compound & symmetry & functional & wavelength (dip in reflectance) [nm] & reflectance (dip in reflectance) [%] \\
\hline
CrTe2 & Cmce & r2SCAN+rVV10 & 600 & 32 \\
Np2N3 & Ia-3 & r2SCAN & 520 & 27 \\
tetragonal Y5Bi4As & I4/mmm & r2SCAN+rVV10 & 610 & 39 \\
orthorhombic Zr3Rh5 & Cmmm & r2SCAN & 490 & 49 \\
tetragonal LaY2SnC & P4/mmm & r2SCAN & 460 & 39 \\
hexagonal La2Tc2Cl & P63/mmc & r2SCAN+rVV10 & 480 & 38 \\
rhombohedral MgGaAlGe & R3m & r2SCAN & 540 & 45 \\
orthorhombic HfTi2N3 & Immm & r2SCAN & 420 & 13 \\
monoclinic TiAu4Al & C2/m & r2SCAN & 450 & 50 \\
CaLaNiAu & Amm2 & r2SCAN & 460 & 51 \\
Pd2InSb & P-6m2 & r2SCAN & 650 & 52 \\
trigonal Gd3N2S & P-3m1 & r2SCAN & 610 & 12 \\
trigonal AgTi3S6 & P-31c & r2SCAN & 400 & 24 \\
Y4Pt5Zn & C2/m & r2SCAN & 580 & 45 \\
cubic MgPtZn2 & Fm-3m & r2SCAN & 490 & 22 \\
hexagonal Y3RuAl3Sn2 & P-62m & r2SCAN & 550 & 44 \\
orthorhombic HfTa2Nb & Immm & r2SCAN & 500 & 41 \\
BaPdBi2 & Cmmm & r2SCAN+rVV10 & 390 & 35 \\
tetragonal Y4ZrRh5 & P4/mmm & r2SCAN & 460 & 33 \\
tetragonal CaNiRuAs2 & I-4m2 & r2SCAN & 410 & 34 \\
tetragonal NiCuSn4 & P4/mmm & r2SCAN & 410 & 60 \\
tetragonal ScSbSe & P4/nmm & r2SCAN & 410 & 31 \\
cubic Fe2WAl & Fm-3m & r2SCAN & 510 & 52 \\
V8Ga & Fmmm & r2SCAN & 500 & 52 \\